{"formula": "In3Rh2Sc3", "sg": "P-62m, No. 189", "xc": "LDA", "density of electronic states g(E) within roughly 0.2 eV on either side of the Fermi level [states/eV per atom]": 0.669}
{"formula": "Au3Ag4", "case": "(001) film, about 12 Å thick", "xc": "r²SCAN", "remark": "doubtful", "density of electronic states g(E) within roughly 0.2 eV on either side of the Fermi level [states/eV per atom]": 0.238}